| compound | symmetry | theory | remark | formation energy per atom [eV per atom] |
|---|---|---|---|---|
| SrAgPd2Ga | I-4m2, no. 119 | HSE06 hybrid DFT | - | -0.5 |
| SrCdSn | P63mc, no. 186 | RPA@r2SCAN | doubtful: it includes the strain energy of another functional's geometry | -0.6 |
| ordered TaMo0.5W0.5C | P3m1, no. 156 | DFT-LDA | doubtful: it includes the strain energy of another functional's geometry | -0.4 |
| Sn2Si5C | Cmm2, no. 35 | WC | doubtful: it includes the strain energy of another functional's geometry | 0.3 |
| Rb2WOCl5 | I4mm | r2SCAN+D3(BJ) | - | -1.9 |
| LaPtSb | P63/mmc, no. 194 | mBEEF | - | -1.4 |
| Rb2SrPb2Se4 | C2/m | HSE06 hybrid DFT | - | -1.2 |
| CaScZn4 | Pmmm, no. 47 | r2SCAN+D3(BJ) | - | -0.3 |
| BaAgIn2 | R3m, no. 160 | GGA-PBEsol | - | -0.3 |
| ordered Cs0.5Rb0.5LiZnS2 | C2, no. 5 | r2SCAN+SOC | - | -1.3 |
| AgGeSb | F-43m, no. 216 | HSE06 hybrid DFT | doubtful: it includes the strain energy of another functional's geometry | 0.3 |
| ordered Hf0.5Zr0.5VGe | I4mm, no. 107 | HSE06 hybrid DFT | - | -0.8 |
| Na2AgCuSe2 | P-6m2 | HSE06 hybrid DFT | - | -0.7 |
| Rb2KIrBr6 | Fm-3m, no. 225 | AM05 | - | -1.2 |
| ordered Sn0.5Ge0.5N | I-42d, no. 122 | TPSS | doubtful: it includes the strain energy of another functional's geometry | 0.3 |
| In3AlSbAs3 | Pm | HSE06 hybrid DFT | - | -0.4 |